| crystal | symmetry | functional | remark | heat of formation [eV per atom] | lab value |
|---|---|---|---|---|---|
| TaHfSi2 | P4/mmm | PET-OMat-S (machine-learned potential) | - | -0.3 | - |
| CuNaCl2 | P4/mmm | DFT (PBE) | - | -1.0 | - |
| La5Sn3 | P63/mcm | PET-OMAD-S (machine-learned potential) | doubtful: it relaxed to a cell whose proportions differ from the given one's by over 8% | -0.7 | - |
| ordered Sn0.1Si0.4Ge0.5 | R3m | DFT (PBEsol) | - | 0.1 | - |
| NbO2 | I41/amd | revPBE | doubtful: it includes the strain energy of another functional's geometry | -2.4 | NbO2 (I41/a): formation enthalpy -2.751 eV/atom (298 K) |
| monoclinic SnK2Cl6 | - | DFT (PBE) | doubtful: it includes the strain energy of another functional's geometry | -1.5 | SnK2Cl6 (Fm-3m): formation enthalpy -1477 kJ/mol (298 K) |
| ZrMoCN | P4/mmm | DFT (PBE) | - | -0.8 | - |
| AlLuSe3 | C2/m | MACE-MPA-0 (machine-learned potential) | - | -1.3 | - |
| SnSeTe | P3m1 | rSCAN | doubtful: it includes the strain energy of another functional's geometry | -0.2 | - |
| ordered Na0.25Li1.75O | R-3m | DFT (LDA) | doubtful: it includes the strain energy of another functional's geometry | -1.7 | - |
| HfSi5N8 | Pm | SCAN | doubtful: it includes the strain energy of another functional's geometry | -1.3 | - |
| W2MoTa | Pmmm | DFT (PBEsol) | - | -0.1 | - |
| SnFe2PbO6 | R3 | TPSS | doubtful: it includes the strain energy of another functional's geometry | -1.3 | - |
| KSb2NbO6 | P4mm | PBE+D3(BJ) | - | -1.7 | - |
| Zr2CN | Imma | DFT (PBE) | - | -1.4 | - |
| NbZr4N5 | Immm | vdW-DF-cx | doubtful: it includes the strain energy of another functional's geometry | -2.0 | - |
| rutile HfO2 | - | AM05 | doubtful: it includes the strain energy of another functional's geometry | -3.4 | HfO2 (phase not stated): formation enthalpy -271 kcal/mol (298 K) |
| W3HfO8 | C2/m | LAK | doubtful: it includes the strain energy of another functional's geometry | -2.4 | - |
| ordered NbAs0.25P0.75 | C2 | DFT (LDA) | - | -1.0 | - |
| NbScSi2 | Pmn21 | DFT (PBE) | - | -0.7 | - |
| LuLa3O4Cl4 | I4mm | DFT (PBE) | - | -3.1 | - |
| GaMnSe2I | P2/m | DFT (PBEsol) | - | -0.2 | - |
| Ga2Pb2S5 | P-3m1 | rev-vdW-DF2 | - | -0.6 | - |
| NbTiSiGe | Pmm2 | DFT (r2SCAN) | - | -0.4 | - |